Simulation summary

Crystal, Case, Theory, Remark, Result
Ge at the Σ5 (001) twist grain boundary in bcc Mo, one solute atom per 0.99 nm², r2SCAN meta-GGA, only its sign was checked against measurements, "change in Griffith work of interfacial separation per solute atom (Rice-Wang, negative if embrittling), solute kept at the site where cleavage finds it -0.97 eV; areal change in separation energy caused by the solute, with no solute rearrangement to other sites on the fracture surface -0.16 J/m^2"
Ru at the Σ3 (112)[1-10] symmetric tilt grain boundary in fcc Cu, one solute atom per 0.63 nm², r2SCAN meta-GGA, only its sign was checked against measurements, "Δ(2γ_int) per solute atom in the Rice-Wang model, solute at its most stable site on either fracture surface (negative = embrittling) 0.11 eV; W_sep(segregated) − W_sep(clean), solute at the lowest-energy site on either fracture surface 0.03 J/m^2"
S solute at the (11-23)[1-100] symmetrical tilt grain boundary in hcp Ru, one solute atom per 0.83 nm², GGA-PBEsol, only its sign in r2SCAN was checked against measurements, "Δ(2γ_int) per solute atom in the Rice-Wang model, solute at its most stable site on either fracture surface (negative = embrittling) -2.80 eV"
O in the Σ5 (001) twist grain boundary of FCC Ir, one solute atom per 0.74 nm², GGA-PBEsol, only its sign in r2SCAN was checked against measurements, "change in Griffith work of interfacial separation per solute atom (Rice-Wang, negative if embrittling), solute kept at the site where cleavage finds it -2.05 eV"